Relaxed structures from a DFT study of interstitial C in Mg3CdTe4 (P-43m)

They can include metastable forms and reference structures, such as a clean host or a free molecule. Learned potentials proposed many of the starting structures, and made any amorphous part.

A periodic cell (CCd6Mg18Te24, charge +2), relaxed in r2SCAN+rVV10 with forces of up to 0.14 eV/Å left:
49
Lattice="6.4584 -6.4584 6.4584 6.4584 -6.4584 -6.4584 6.4584 12.9167 0" pbc="T T T"
Cd 6.357 -6.284 -6.305
Te 8.163 1.61 -4.769
Te 11.246 4.875 -4.782
Te 8.244 -4.545 -4.567
Mg 9.943 0.055 -3.36
Mg 5.209 -3.208 -3.259
C 7.316 -3.219 -3.261
Mg 6.445 3.174 -3.239
Mg 12.829 3.222 -3.222
Mg 9.518 6.365 -3.22
Mg 9.9 -6.489 -3.096
Te 8.276 -1.934 -1.933
Te 8.001 -7.982 -1.771
Te 4.813 1.521 -1.7
Te 11.267 -11.186 -1.599
Te 11.518 -4.848 -1.643
Te 14.614 -1.668 -1.644
Te 11.308 1.603 -1.56
Te 8.039 4.709 -1.599
Te 1.543 -1.474 -1.509
Te 10.926 7.933 -1.407
Cd 6.456 -0.184 -0.186
Mg 3.487 3.32 -0.073
Mg 15.957 3.281 -0.128
Cd 6.524 6.496 -0.052
Cd 13.091 -6.514 0.046
Mg 9.935 -3.391 0.042
Mg 16.187 -3.235 0.008
Cd 13.02 -0.021 0
Mg 9.698 3.196 0.038
Cd 12.903 6.451 0.009
Mg 9.468 9.732 0.134
Te 10.949 -7.814 1.403
Te 7.992 -4.671 1.533
Te 8.118 1.417 1.484
Te 4.801 -1.631 1.573
Te 11.34 -1.642 1.614
Te 5.005 4.784 1.637
Te 14.548 1.703 1.672
Te 11.289 4.821 1.651
Te 8.03 8.052 1.749
Mg 6.664 3.145 3.14
Mg 9.44 -6.322 3.207
Mg 6.421 -3.159 3.24
Mg 9.724 -0.046 3.221
Mg 12.905 3.285 3.305
Mg 9.744 6.46 3.267
Te 8.163 -1.71 4.845
Te 11.281 1.616 4.82

A periodic cell (CCd6Mg18Te24, charge +2, atomic moments summing to 1 μB), relaxed in r2SCAN+rVV10:
49
Lattice="6.4584 -6.4584 6.4584 6.4584 -6.4584 -6.4584 6.4584 12.9167 0" pbc="T T T"
Te 8.127 1.625 -4.817
Te 11.213 4.856 -4.763
Te 8.333 -4.599 -4.621
Mg 9.882 0.073 -3.402
Mg 5.636 -3.21 -3.229
C 7.771 -3.214 -3.221
Mg 12.835 3.218 -3.21
Mg 9.519 6.433 -3.233
Mg 9.816 -6.544 -3.073
Te 8.377 -1.832 -1.83
Te 14.576 -1.649 -1.652
Te 4.818 1.563 -1.716
Te 14.444 4.874 -1.687
Te 11.223 -11.168 -1.616
Te 11.432 -4.868 -1.637
Te 1.575 -1.546 -1.561
Te 11.27 1.603 -1.594
Te 8.049 4.759 -1.62
Te 11.021 7.991 -1.489
Cd 19.105 -0.058 -0.086
Mg 3.42 3.345 -0.117
Cd 13.039 -6.497 0.022
Mg 16.147 -3.221 -0.008
Cd 6.345 0.046 0.04
Cd 12.942 -0.04 -0.023
Mg 9.698 3.238 0
Mg 15.958 3.259 -0.036
Cd 12.862 6.438 0.019
Cd 6.51 6.495 -0.044
Mg 9.862 -3.419 0.086
Mg 9.518 9.702 0.087
Te 11.056 -7.926 1.484
Te 7.99 -4.766 1.581
Te 4.788 -1.653 1.601
Te 11.301 -1.654 1.622
Te 8.153 1.521 1.556
Te 14.469 1.665 1.65
Te 4.966 4.794 1.606
Te 11.249 4.833 1.665
Te 8.019 8.09 1.71
Mg 9.512 -6.388 3.202
Mg 12.93 -3.252 3.202
Mg 6.442 -3.19 3.233
Mg 9.732 -0.032 3.236
Mg 6.577 3.17 3.182
Mg 9.68 6.484 3.247
Mg 12.869 3.263 3.274
Te 8.124 -1.669 4.811
Te 11.27 1.63 4.839

A periodic cell (CCd6Mg18Te24, charge +4), relaxed in r2SCAN+rVV10 with forces of up to 0.14 eV/Å left:
49
Lattice="6.4584 -6.4584 6.4584 6.4584 -6.4584 -6.4584 6.4584 12.9167 0" pbc="T T T"
Te 11.259 4.811 -4.726
Te 8.415 -4.506 -4.575
Te 10.957 -1.929 -4.577
C 9.685 -3.219 -3.3
Mg 9.685 -6.731 -3.241
Mg 6.15 -3.306 -3.239
Mg 9.687 0.298 -3.245
Mg 12.917 3.232 -3.193
Mg 9.609 6.435 -3.212
Te 10.985 -4.475 -2.027
Te 8.389 -1.958 -2.028
Te 4.878 1.543 -1.744
Te 11.306 -11.213 -1.583
Te 14.632 -1.548 -1.593
Te 11.318 1.668 -1.591
Te 8.074 4.75 -1.593
Te 14.522 4.797 -1.595
Te 11.206 8.003 -1.582
Te 8.124 11.236 -1.598
Mg 3.24 3.228 -0.349
Cd 6.842 6.827 -0.313
Mg 16.158 -3.172 0.026
Cd 12.941 0.02 -0.005
Mg 16.038 3.152 0.011
Mg 9.793 3.305 0.014
Cd 12.9 6.427 0.003
Mg 9.675 9.633 0.024
Mg 9.684 -3.221 0.207
Cd 13.249 -6.862 0.391
Cd 6.136 0.379 0.396
Te 11.149 -8.106 1.601
Te 8.068 -4.866 1.63
Te 14.478 -4.729 1.58
Te 4.884 -1.73 1.598
Te 11.308 -1.589 1.633
Te 8.224 1.644 1.604
Te 14.512 1.608 1.683
Te 11.32 4.847 1.686
Te 8.116 8.11 1.731
Mg 9.598 -6.484 3.228
Mg 6.491 -3.298 3.225
Mg 12.881 -3.168 3.223
Mg 9.779 0.028 3.232
Mg 12.912 3.221 3.231
Mg 6.762 3.312 3.207
Mg 9.768 6.489 3.246
Te 8.051 -1.558 4.709
Te 11.252 1.669 4.877
Cd 12.54 6.074 6.138

A periodic cell (CCd6Mg18Te24, atomic moments summing to 1 μB), relaxed in r2SCAN+rVV10 with forces of up to 0.14 eV/Å left:
49
Lattice="6.4584 -6.4584 6.4584 6.4584 -6.4584 -6.4584 6.4584 12.9167 0" pbc="T T T"
Te 8.242 -5.632 -4.985
C 8.061 -3.617 -4.782
Te 11.331 -1.466 -4.788
Te 7.982 1.649 -4.764
Te 11.198 4.701 -4.797
Mg 6.608 -2.984 -3.38
Mg 12.902 -3.148 -3.251
Mg 12.961 3.197 -3.251
Mg 9.667 0.075 -3.19
Mg 9.732 6.472 -3.216
Mg 6.357 3.244 -3.143
Mg 9.919 -6.704 -3.019
Te 4.979 -4.754 -1.802
Te 11.235 -4.712 -1.655
Te 8.088 4.856 -1.656
Te 11.277 -11.266 -1.617
Te 14.558 -1.613 -1.641
Te 8.057 -1.477 -1.554
Te 11.29 1.691 -1.612
Te 14.552 4.746 -1.572
Te 4.648 1.801 -1.463
Cd 6.469 -6.403 -0.054
Mg 3.337 -3.274 -0.091
Cd 12.826 -6.391 -0.01
Mg 16.037 -3.293 0.011
Mg 9.618 -3.15 0.008
Cd 12.882 -0.018 -0.02
Cd 6.375 0.139 0.036
Mg 9.68 3.292 -0.001
Cd 6.489 6.536 -0.048
Mg 16.141 3.197 0.091
Mg 3.04 3.507 0.221
Te 11.184 -7.982 1.645
Te 8.112 -4.826 1.629
Te 4.912 -1.719 1.615
Te 11.253 -1.617 1.649
Te 14.545 1.562 1.637
Te 8.082 1.722 1.642
Te 11.296 4.885 1.607
Te 8.165 8.131 1.584
Mg 12.883 3.186 3.137
Mg 9.658 0.047 3.203
Mg 9.69 6.481 3.22
Mg 9.675 -6.367 3.321
Mg 6.524 -3.262 3.254
Te 14.577 4.705 4.718
Te 8.027 -1.52 4.798
Te 11.247 1.673 4.807
Cd 12.686 6.134 6.231

A periodic cell (CCd6Mg18Te24, charge -2), relaxed in r2SCAN+rVV10 with forces of up to 0.15 eV/Å left:
49
Lattice="6.4584 -6.4584 6.4584 6.4584 -6.4584 -6.4584 6.4584 12.9167 0" pbc="T T T"
C 5.848 -4.918 -4.884
Te 11.238 4.346 -4.856
Te 8.073 1.567 -4.832
Te 8.054 -4.696 -4.711
Mg 10.885 6.846 -3.72
Mg 6.058 -3.35 -3.328
Mg 9.475 -6.52 -3.154
Mg 9.668 -0.074 -3.214
Mg 6.551 3.281 -3.206
Mg 12.97 3.097 -3.128
Te 8.306 4.859 -1.805
Te 11.203 -4.81 -1.718
Te 7.945 -1.688 -1.728
Te 14.556 -1.746 -1.687
Te 11.327 1.462 -1.562
Te 4.794 1.768 -1.629
Te 14.602 4.656 -1.537
Te 11.194 8.163 -1.296
Cd 6.541 6.281 -0.197
Mg 16.12 -3.464 -0.138
Mg 9.647 -3.166 -0.091
Cd 6.416 0.011 -0.095
Mg 9.684 3.194 -0.106
Cd 12.979 6.37 -0.054
Cd 12.82 -6.391 -0.015
Cd 18.92 -0.032 -0.038
Mg 3.096 3.287 -0.032
Cd 13.146 0.005 0.09
Mg 9.498 9.767 0.135
Mg 10.832 -10.251 0.47
Te 8.068 -4.746 1.566
Te 11.338 -1.671 1.569
Te 4.721 -1.493 1.61
Te 8.074 1.615 1.57
Te 11.375 4.65 1.581
Te 4.801 4.823 1.555
Te 7.981 7.952 1.586
Te 11.147 -7.796 1.718
Te 14.892 1.562 1.656
Mg 9.635 6.263 3.019
Mg 6.371 -3.175 3.067
Mg 9.679 -0.064 3.121
Mg 6.404 3.196 3.146
Mg 13.134 3.134 3.165
Mg 9.533 -6.287 3.334
Te 11.124 8.079 4.394
Te 11.35 1.52 4.666
Te 7.971 -1.6 4.758
Te 14.426 4.935 4.907

A periodic cell (CCd6Mg18Te24, charge -1, atomic moments summing to 0.4 μB), relaxed in r2SCAN+rVV10 with forces of up to 0.15 eV/Å left:
49
Lattice="6.4584 -6.4584 6.4584 6.4584 -6.4584 -6.4584 6.4584 12.9167 0" pbc="T T T"
Te 8.457 -5.535 -5.241
C 8.113 -3.472 -4.803
Te 11.384 -1.435 -4.787
Te 11.156 4.664 -4.77
Mg 6.644 -3.082 -3.403
Mg 12.857 -3.175 -3.233
Mg 9.627 0.008 -3.2
Mg 12.943 3.201 -3.227
Mg 9.731 6.47 -3.205
Mg 9.72 -6.667 -3.126
Te 4.972 -4.781 -1.768
Te 11.172 -4.768 -1.676
Te 14.548 -1.627 -1.644
Te 17.764 1.606 -1.554
Te 11.26 1.661 -1.623
Te 8.087 4.87 -1.648
Te 8.012 -1.489 -1.524
Te 4.723 1.851 -1.538
Te 14.525 4.724 -1.526
Mg 3.35 -3.22 -0.094
Cd 12.779 -6.45 -0.025
Cd 6.462 -6.411 -0.011
Mg 16.044 -3.311 -0.009
Mg 9.605 -3.163 -0.01
Cd 12.88 -0.017 -0.033
Cd 6.323 0.14 0.047
Mg 9.674 3.287 -0.01
Cd 6.526 6.573 -0.019
Mg 9.716 -9.714 0.103
Mg 3.057 3.55 0.208
Te 14.448 -4.855 1.643
Te 11.252 -1.618 1.625
Te 14.546 1.552 1.627
Te 8.062 1.739 1.633
Te 11.274 4.872 1.626
Te 8.192 8.169 1.608
Te 11.176 -7.993 1.693
Te 8.107 -4.827 1.651
Te 4.915 -1.734 1.664
Mg 12.897 3.186 3.141
Mg 12.875 -3.209 3.248
Mg 9.648 0.058 3.169
Mg 6.512 -3.28 3.29
Mg 9.698 6.497 3.255
Mg 9.668 -6.368 3.365
Te 14.539 4.701 4.736
Te 8.027 -1.495 4.759
Te 11.261 1.655 4.795
Cd 12.766 6.177 6.443

A periodic cell (CCd6Mg18Te24, charge +1, atomic moments summing to 0.5 μB), relaxed in r2SCAN+rVV10 with forces of up to 0.22 eV/Å left:
49
Lattice="6.4584 -6.4584 6.4584 6.4584 -6.4584 -6.4584 6.4584 12.9167 0" pbc="T T T"
Cd 6.437 -6.194 -6.225
Te 8.178 1.616 -4.809
Te 11.247 4.907 -4.808
Te 8.344 -4.559 -4.59
C 7.392 -3.215 -3.252
Mg 9.887 0.022 -3.343
Mg 5.339 -3.207 -3.247
Mg 6.459 3.145 -3.246
Mg 12.804 3.248 -3.224
Mg 9.504 6.375 -3.237
Mg 9.85 -6.48 -3.138
Te 8.39 -1.916 -1.901
Te 14.44 4.929 -1.754
Te 14.582 -1.67 -1.662
Te 4.86 1.495 -1.685
Te 11.266 -11.195 -1.568
Te 11.485 -4.878 -1.624
Te 11.288 1.613 -1.581
Te 8.046 4.707 -1.612
Te 1.519 -1.453 -1.488
Te 10.879 7.953 -1.43
Cd 6.548 -0.266 -0.24
Mg 3.453 3.273 -0.069
Mg 15.938 3.278 -0.118
Mg 9.869 -3.388 0.038
Mg 16.189 -3.213 -0.016
Cd 12.973 -0.03 -0.008
Mg 9.691 3.193 0.045
Cd 6.536 6.49 -0.041
Cd 12.872 6.494 -0.014
Cd 13.068 -6.537 0.051
Mg 9.472 9.758 0.131
Te 10.934 -7.851 1.419
Te 8.105 1.421 1.49
Te 7.982 -4.706 1.579
Te 11.333 -1.67 1.628
Te 4.825 -1.624 1.564
Te 4.994 4.793 1.611
Te 14.502 1.695 1.66
Te 11.272 4.84 1.651
Te 8.023 8.084 1.756
Mg 6.603 3.125 3.142
Mg 9.471 -6.341 3.229
Mg 6.404 -3.162 3.25
Mg 9.728 -0.037 3.213
Mg 12.901 3.314 3.304
Mg 9.726 6.477 3.278
Te 8.171 -1.704 4.829
Te 11.296 1.623 4.817

A periodic cell (CCd6Mg18Te24, charge +3, atomic moments summing to 0.5 μB), relaxed in r2SCAN+rVV10 with forces of up to 0.13 eV/Å left:
49
Lattice="6.4584 -6.4584 6.4584 6.4584 -6.4584 -6.4584 6.4584 12.9167 0" pbc="T T T"
Te 11.276 4.842 -4.737
Te 8.347 -4.553 -4.609
Te 11.023 -1.879 -4.611
Mg 9.687 -6.658 -3.258
C 9.68 -3.218 -3.275
Mg 6.218 -3.255 -3.241
Mg 9.684 0.218 -3.248
Mg 12.916 3.232 -3.199
Mg 9.613 6.453 -3.203
Te 11.019 -4.535 -1.953
Te 8.335 -1.894 -1.941
Te 4.861 1.567 -1.729
Te 11.302 -11.223 -1.582
Te 1.669 -1.66 -1.587
Te 14.608 -1.577 -1.616
Te 11.302 1.665 -1.611
Te 8.078 4.76 -1.59
Te 14.537 4.801 -1.619
Te 11.229 8.031 -1.606
Mg 3.239 3.228 -0.25
Cd 6.69 6.676 -0.186
Mg 16.173 -3.151 0.017
Cd 12.933 0.018 -0.02
Mg 16.055 3.18 0.014
Mg 9.778 3.281 0.02
Cd 12.909 6.433 -0.015
Mg 9.661 9.606 0.019
Mg 9.682 -3.221 0.17
Cd 6.243 0.224 0.241
Cd 13.183 -6.74 0.278
Te 11.173 -8.074 1.59
Te 8.061 -4.858 1.632
Te 14.514 -4.724 1.589
Te 4.857 -1.731 1.591
Te 11.313 -1.598 1.634
Te 8.196 1.616 1.587
Te 14.512 1.62 1.672
Te 11.324 4.842 1.676
Te 8.093 8.078 1.719
Mg 9.612 -6.471 3.223
Mg 6.474 -3.279 3.221
Mg 12.893 -3.183 3.224
Mg 9.763 0.022 3.221
Mg 6.688 3.264 3.202
Mg 12.916 3.226 3.255
Mg 9.762 6.472 3.254
Te 8.07 -1.581 4.721
Te 11.253 1.653 4.879
Cd 12.685 6.22 6.265

A periodic cell (CCd6Mg18Te24, charge +3, atomic moments summing to 0.5 μB), relaxed in r2SCAN+rVV10 with forces of up to 0.15 eV/Å left:
49
Lattice="6.4584 -6.4584 6.4584 6.4584 -6.4584 -6.4584 6.4584 12.9167 0" pbc="T T T"
Te 11.158 -1.631 -4.87
Te 8.016 -4.896 -4.81
Te 8.022 1.559 -4.811
Te 11.301 4.844 -4.804
Mg 9.606 -6.494 -3.231
Mg 6.438 -3.266 -3.242
Mg 12.661 -3.231 -3.211
Mg 9.602 -0.03 -3.231
Mg 6.46 3.16 -3.228
Mg 12.862 3.243 -3.221
Mg 9.725 6.44 -3.228
Te 14.749 -1.901 -1.837
Te 11.273 1.564 -1.698
Te 8.052 4.839 -1.704
Te 11.197 -4.896 -1.623
Te 8.122 -1.715 -1.614
Te 1.68 -1.62 -1.621
Te 17.728 1.634 -1.621
Te 4.798 1.673 -1.599
Te 14.544 4.722 -1.608
Te 11.216 8.106 -1.6
Cd 6.742 -6.191 -0.301
Cd 6.136 -0.347 -0.31
Mg 9.664 3.208 -0.174
Cd 12.891 -6.498 -0.054
Mg 9.765 -9.668 0.036
Mg 9.664 -3.317 0.044
Mg 3.214 -3.197 0.046
Mg 3.116 3.149 0.039
Cd 12.763 0.138 0.148
Mg 16.121 -3.255 0.232
Cd 6.577 6.257 0.159
Te 11.326 -1.732 1.592
Te 14.63 1.577 1.584
Te 7.998 8.144 1.592
Te 11.314 -8.083 1.661
Te 8.072 -4.867 1.702
Te 4.81 -1.655 1.708
Te 8.351 1.891 1.956
Te 10.982 4.518 1.956
Mg 9.728 -6.475 3.233
Mg 9.714 -0.235 3.245
Mg 13.13 3.179 3.246
Mg 9.608 6.642 3.242
Mg 6.44 -3.264 3.253
C 9.668 3.204 3.273
Te 11.038 1.854 4.615
Te 8.066 -1.702 4.838
Cd 12.896 6.425 6.406

A periodic cell (CCd6Mg18Te24, charge +3, atomic moments summing to 0.5 μB), relaxed in r2SCAN+rVV10 with forces of up to 0.14 eV/Å left:
49
Lattice="6.4584 -6.4584 6.4584 6.4584 -6.4584 -6.4584 6.4584 12.9167 0" pbc="T T T"
Te 8.257 1.602 -4.875
Te 8.072 -4.859 -4.751
Te 11.346 -1.572 -4.815
Te 11.332 4.836 -4.792
Mg 6.815 3.28 -3.268
Mg 9.63 -6.506 -3.17
Mg 6.454 -3.28 -3.16
Mg 12.897 -3.145 -3.187
Mg 9.774 -0.011 -3.195
Mg 12.924 3.219 -3.232
Mg 9.774 6.469 -3.229
Te 4.593 2.008 -1.955
Te 11.309 -4.847 -1.686
Te 8.096 -1.597 -1.673
Te 4.83 -4.831 -1.599
Te 14.577 -1.659 -1.581
Te 1.682 -1.615 -1.571
Te 17.747 1.605 -1.571
Te 11.265 1.652 -1.591
Te 14.548 4.762 -1.609
Te 8.171 4.908 -1.601
Cd 13.333 0.415 -0.283
Mg 9.584 -3.345 -0.123
Cd 12.856 6.358 -0.055
Mg 9.716 -9.676 0.003
Mg 16.266 -3.163 0.002
Cd 0.02 -0.015 0.019
Mg 9.748 3.317 0.007
Cd 6.545 6.51 0.03
Mg 9.68 9.633 0.003
Mg 3.232 3.227 0.279
Cd 12.582 -6.102 0.394
Cd 6.816 -0.383 0.43
Te 8.031 -4.898 1.53
Te 8.044 1.78 1.595
Te 11.308 -8.138 1.686
Te 4.762 -1.664 1.683
Te 14.623 1.705 1.738
Te 11.296 4.823 1.687
Te 8.129 8.092 1.698
Te 11.036 -1.856 1.915
Mg 9.56 -6.537 3.133
Mg 6.358 -3.406 3.14
Mg 9.719 0.37 3.227
Mg 12.959 3.315 3.271
Mg 9.719 6.45 3.257
C 10.072 -2.833 3.54
Te 8.443 -1.88 4.508
Te 11.391 1.695 4.875

A periodic cell (CCd6Mg18Te24, charge +2), relaxed in r2SCAN+rVV10 with forces of up to 0.23 eV/Å left:
49
Lattice="6.4584 -6.4584 6.4584 6.4584 -6.4584 -6.4584 6.4584 12.9167 0" pbc="T T T"
Cd 12.919 6.348 -6.362
Te 8.027 -4.815 -4.81
Te 11.26 -1.666 -4.691
Te 8.185 1.708 -4.708
Te 11.172 4.922 -4.696
Mg 12.872 3.245 -3.25
Mg 9.632 -6.364 -3.241
Mg 12.873 -3.329 -3.157
Mg 9.474 6.666 -3.214
Mg 6.477 -3.262 -3.114
Mg 9.658 -0.029 -3.134
Mg 6.492 3.191 -3.079
Te 14.57 -1.692 -1.59
Te 8.095 4.878 -1.572
Te 11.22 8.099 -1.577
Te 8.065 11.21 -1.588
Te 11.26 -4.924 -1.49
Te 8.085 -1.656 -1.513
Te 4.808 1.613 -1.53
Te 17.673 1.603 -1.506
Te 11.262 1.678 -1.549
Te 14.494 4.854 -1.548
Mg 10.627 -8.686 -0.734
Cd 12.454 -0.483 -0.244
Mg 9.617 -3.311 0.102
Mg 16.241 -3.232 0.056
Cd 6.417 -0.039 0.108
Mg 3.234 3.236 0.082
Mg 9.643 3.278 0.108
Cd 6.409 6.4 0.097
Cd 12.742 6.444 0.119
Mg 9.664 9.687 0.095
Cd 13.013 -6.388 0.234
Te 14.719 1.863 0.234
Te 8.026 -4.92 1.704
Te 8.069 1.616 1.688
Te 8.061 8.07 1.702
Te 11.309 -8.06 1.794
Te 4.776 -1.661 1.787
Te 11.183 -1.748 1.817
Te 11.358 4.675 1.791
C 14.549 1.597 2.12
Mg 6.495 -3.271 3.247
Mg 9.68 6.402 3.201
Mg 9.592 -0.004 3.337
Mg 13.126 2.939 3.259
Mg 9.643 -6.455 3.353
Te 7.998 -1.663 4.948
Te 11.301 1.575 4.866

A periodic cell (CCd6Mg18Te24, charge +2), relaxed in r2SCAN+rVV10 with forces of up to 0.11 eV/Å left:
49
Lattice="6.4584 -6.4584 6.4584 6.4584 -6.4584 -6.4584 6.4584 12.9167 0" pbc="T T T"
Te 11.293 4.872 -4.767
Te 8.271 -4.64 -4.676
Te 11.11 -1.807 -4.681
Mg 9.706 -6.616 -3.265
Mg 6.281 -3.212 -3.262
Mg 9.666 0.159 -3.266
C 9.693 -3.235 -3.247
Mg 12.911 3.23 -3.222
Mg 9.626 6.459 -3.195
Te 11.112 -4.643 -1.829
Te 8.263 -1.813 -1.825
Te 4.871 1.576 -1.689
Te 11.309 -11.247 -1.57
Te 1.66 -1.622 -1.573
Te 14.577 -1.6 -1.634
Te 11.287 1.651 -1.635
Te 8.069 4.789 -1.577
Te 14.544 4.806 -1.637
Te 11.26 8.063 -1.626
Mg 3.234 3.23 -0.189
Cd 12.976 -6.495 0.04
Mg 16.181 -3.147 0.005
Cd 6.434 0.001 0.024
Cd 12.927 0.022 -0.014
Mg 16.083 3.205 0.016
Mg 9.747 3.255 0.015
Cd 12.908 6.431 -0.011
Cd 6.502 6.49 -0.008
Mg 9.651 9.607 0.007
Mg 9.687 -3.228 0.153
Te 11.215 -8.032 1.569
Te 8.06 -4.851 1.644
Te 14.516 -4.742 1.574
Te 4.857 -1.712 1.572
Te 11.311 -1.605 1.646
Te 8.155 1.579 1.567
Te 14.515 1.637 1.672
Te 11.312 4.824 1.674
Te 8.075 8.052 1.692
Mg 9.644 -6.461 3.23
Mg 6.452 -3.261 3.228
Mg 12.914 -3.199 3.232
Mg 9.735 0.019 3.228
Mg 6.632 3.22 3.193
Mg 12.915 3.231 3.293
Mg 9.747 6.469 3.261
Te 8.058 -1.586 4.753
Te 11.263 1.624 4.893
Cd 12.876 6.415 6.445

A periodic cell (CCd6Mg18Te24, charge +1, atomic moments summing to 0.5 μB), relaxed in r2SCAN+rVV10 with forces of up to 0.23 eV/Å left:
49
Lattice="6.4584 -6.4584 6.4584 6.4584 -6.4584 -6.4584 6.4584 12.9167 0" pbc="T T T"
Te 11.036 5.069 -5.19
Te 8.105 -4.869 -4.751
Te 11.256 -1.575 -4.755
Te 8.127 1.644 -4.804
Mg 12.901 3.349 -4.304
Mg 9.495 -6.681 -3.153
Mg 12.731 -3.33 -3.188
Mg 6.603 -3.126 -3.195
Mg 6.448 3.182 -3.224
Mg 9.858 0.223 -3.141
Mg 9.786 6.399 -3.089
C 12.767 3.291 -2.243
Te 11.207 -11.125 -1.66
Te 5.001 -4.832 -1.67
Te 14.354 -1.623 -1.684
Te 11.138 -5 -1.597
Te 1.636 -1.593 -1.594
Te 8.221 -1.479 -1.601
Te 4.826 1.666 -1.566
Te 8.136 4.708 -1.636
Te 11.515 1.881 -1.276
Te 14.258 4.509 -1.333
Mg 3.358 -3.228 -0.138
Mg 15.988 -3.234 -0.145
Cd 6.444 6.327 -0.081
Mg 9.675 -3.24 -0.001
Cd 6.445 0.01 0.042
Cd 12.926 -6.476 0.052
Mg 3.23 3.23 0.091
Cd 13.021 -0.057 0.233
Cd 12.825 6.49 0.199
Mg 16.184 3.12 0.256
Mg 9.595 3.329 0.265
Te 8.257 7.966 1.363
Te 4.768 -1.633 1.641
Te 11.297 -8.065 1.736
Te 8.102 -4.793 1.692
Te 11.246 -1.673 1.687
Te 8.042 1.603 1.754
Te 14.574 1.594 1.884
Te 11.215 4.89 1.852
Mg 6.457 -3.156 3.221
Mg 9.695 -6.411 3.297
Mg 9.67 -0.04 3.3
Mg 12.886 3.252 3.34
Mg 9.57 6.54 3.363
Te 8.089 -1.665 4.897
Te 11.261 1.604 4.869
Cd 6.474 -6.265 6.33

A periodic cell (CCd6Mg18Te24, charge -1, atomic moments summing to 0.5 μB), relaxed in r2SCAN+rVV10 with forces of up to 0.12 eV/Å left:
49
Lattice="6.4584 -6.4584 6.4584 6.4584 -6.4584 -6.4584 6.4584 12.9167 0" pbc="T T T"
Te 8.197 -4.856 -4.944
Te 11.282 4.809 -4.929
Te 10.234 -1.668 -3.935
Mg 6.636 -3.204 -3.296
Mg 12.951 3.24 -3.337
Mg 9.758 6.456 -3.27
Mg 9.668 -6.425 -3.187
Mg 9.292 0.558 -2.775
Te 14.448 -1.684 -1.82
Te 4.889 1.556 -1.774
Te 4.921 -4.816 -1.7
Te 11.393 -4.798 -1.733
Te 1.698 -1.696 -1.683
Te 8.157 4.843 -1.686
Te 14.546 4.804 -1.641
Te 11.387 1.809 -1.529
Te 7.892 -1.554 -1.403
Mg 16.129 -3.213 -0.159
Cd 12.973 -6.478 -0.092
Mg 9.745 -3.214 -0.104
Cd 12.966 -0.055 -0.059
Mg 9.73 -9.71 -0.039
Cd 0.083 -0.037 -0.037
Mg 9.716 3.346 0.048
Cd 12.923 6.444 0.007
Mg 9.722 9.611 -0.024
Mg 3.688 3.242 0.058
Cd 6.266 0.064 0.195
Cd 6.322 6.049 0.248
C 5.261 4.33 1.07
Te 14.482 -4.683 1.544
Te 8.049 8.013 1.547
Te 11.362 -8.131 1.568
Te 8.162 -4.826 1.579
Te 11.251 -1.582 1.593
Te 8.159 1.63 1.606
Te 14.583 1.609 1.595
Te 4.759 -1.715 1.748
Te 11.326 4.856 1.725
Mg 6.303 3.345 2.739
Mg 9.72 -6.527 3.141
Mg 12.904 -3.129 3.189
Mg 9.657 6.505 3.238
Mg 6.579 -3.231 3.257
Mg 9.699 0.021 3.278
Mg 12.922 3.127 3.265
Te 4.883 -4.84 4.802
Te 8.252 -1.715 4.897
Te 11.365 1.517 4.921

A periodic cell (CCd6Mg18Te24, charge -2), relaxed in r2SCAN+rVV10 with forces of up to 0.15 eV/Å left:
49
Lattice="6.4584 -6.4584 6.4584 6.4584 -6.4584 -6.4584 6.4584 12.9167 0" pbc="T T T"
Te 8.209 -4.881 -4.95
Te 11.177 4.891 -4.902
Te 4.611 -2.849 -3.656
Mg 9.662 0.031 -3.416
Mg 12.897 3.26 -3.42
Mg 9.872 6.883 -3.375
Mg 9.776 -6.489 -3.343
Mg 6.554 3.236 -3.26
Mg 6.933 -3.736 -2.771
Te 4.842 1.575 -1.798
Te 11.249 1.674 -1.792
Te 14.539 4.815 -1.821
Te 8.204 4.965 -1.803
Te 11.322 -4.886 -1.672
Te 14.506 -1.571 -1.733
Te 11.193 -11.146 -1.608
Te 8.286 -1.603 -1.62
Te 11.501 7.656 -1.246
Mg 3.436 -3.116 -0.48
Mg 3.253 3.219 -0.177
Cd 6.482 0.008 -0.111
Cd 12.837 0.044 -0.078
Mg 9.701 3.319 -0.121
Cd 6.551 6.455 -0.057
Mg 9.821 -3.247 -0.005
Mg 16.02 -3.226 -0.034
Mg 9.759 -9.293 0.074
Cd 12.323 -6.897 0.328
Cd 13.242 6.117 0.323
C 10.594 -7.773 1.265
Te 8.181 8.234 1.428
Te 14.395 -4.918 1.482
Te 4.868 -1.667 1.487
Te 8.122 1.671 1.536
Te 14.449 1.727 1.461
Te 4.854 4.802 1.522
Te 8.124 -4.708 1.645
Te 11.304 -1.596 1.667
Te 11.232 4.739 1.744
Mg 9.823 -6.584 2.818
Mg 6.44 -3.192 3.235
Mg 9.602 -0.007 3.243
Mg 6.436 3.201 3.176
Mg 9.667 6.605 3.164
Mg 12.918 3.168 3.284
Te 8.015 -7.942 4.713
Te 7.969 -1.564 4.893
Te 11.23 1.608 4.857
Cd 12.834 6.504 6.382
